Calculated properties

| Crystal | Space group | System | Theory | Remark | Average electron effective mass [m_0] |
|---|---|---|---|---|---|
| CdMg2O3 | Cmc21 | - | r2SCAN meta-GGA | - | 0.33 |
| magnesium copper titanium sulfide MgCu2TiS4 | I-4 | - | r2SCAN meta-GGA | doubtful | 1.47 |
| gadolinium yttrium scandium oxide Gd3YSc4O12 | Pm | - | HSE06 hybrid DFT | - | 1.59 |
| potassium lithium scandium antimonide KLi2ScSb2 | C2/m | - | r2SCAN meta-GGA | doubtful | 0.91 |
| ordered SbTeSe0.5S0.5 | P-1 | - | HISS | doubtful: this method may have relaxed the cell to another structure than the given one | 0.39 |
| RbTl3Ta2S2Br10 | Pmm2 | - | r2SCAN meta-GGA | - | 1.12 |
| intermetallic KBaHgBi | F-43m | - | DFT (PBEsol) | - | 0.16 |
| Cs2MgFeH6 | P-3m1 | - | DFT (PBEsol) | - | 1.02 |
| Al3InO6 | C2/m | - | DFT (PBEsol) | - | 0.33 |
| RhPCl2 | P3m1 | - | optB86b-vdW | - | 0.64 |
| Pb6Te3SeBr4 | P1 | - | optPBE-vdW | - | 0.28 |
| Bi2Sb4S3Te6 | Cm | - | r²SCAN+D3(BJ) | - | 0.28 |
| barium lutetium oxide Ba3Lu2O6 | I4/mmm | - | EV93 | - | 1.20 |
| Ba3In2O4S2 | I4/mmm | - | r²SCAN+D3(BJ)-ATM | - | 0.24 |
| Sr2Al2O5 | Ima2 | - | DFT (PBEsol) | - | 0.43 |
| ZrBrCl | P21/m | sheet, 1 layer | r²SCAN+D3(BJ) | doubtful | 0.60 |
| lead tin selenide PbSn3Se4 | Pm | - | SOGGA | - | 0.20 |
| BaSr2Zr2PbO9 | P3m1 | - | r2SCAN meta-GGA | - | 0.66 |
| LaLuO2Bi2S4 | Imma | - | r²SCAN+D3(BJ) | - | 0.18 |
| InPbClI2 | Cmcm | sheet, 3 monolayers | rVV10 | - | 0.44 |
| ordered In0.25Ga0.75P0.75Sb0.25 | Pm | - | r2SCAN meta-GGA | doubtful: the gap is so narrow that the bands may be inverted | 0.08 |
| LaAgSeSO8 | P3m1 | - | DFT (PBEsol) | - | 0.62 |
| ordered In0.5Ga0.5S0.5Se0.5 | P3m1 | sheet, 4 monolayers | HSE06+D3 | - | 0.18 |
| Ag2CdO4 | I41/a | - | DFT (PBEsol) | - | 2.62 |
| K2CuIrH6 | P-3m1 | - | DFT-LDA | - | 0.71 |
| SrBiO2Cl | P2_1/m | - | r2SCAN meta-GGA | - | 0.86 |
| Y2VAsO8 | I-4m2 | - | r2SCAN meta-GGA | - | 2.19 |
| Hf2PtS3Se3 | Cm | sheet, 1L | optB88-vdW | doubtful | 0.35 |
| Li2TeI6 | R-3 | - | MGGAC | doubtful | 2.43 |
| CdAt2 | R-3m | sheet, 2 monolayers | r²SCAN+D3(BJ) | doubtful | 0.18 |
| ordered ReS0.5Se1.5 | P-1 | - | r²SCAN+D3(BJ) | - | 0.77 |
| ordered Ba0.25Sr0.75Se0.75Te0.25 | Pmmm | - | r2SCAN meta-GGA | doubtful | 0.40 |